{"compound": "KNa₃Ta₂Nb₂O₁₂", "space_group": "P-4m2, no. 115", "method": "LAK", "remark": "doubtful", "hole eff. mass (directional harmonic avg.) [m_0]": 1.619}
{"compound": "H4SnN2F2", "space_group": "C2/m", "method": "rev-vdW-DF2", "remark": "doubtful", "hole eff. mass (directional harmonic avg.) [m_0]": 1.032}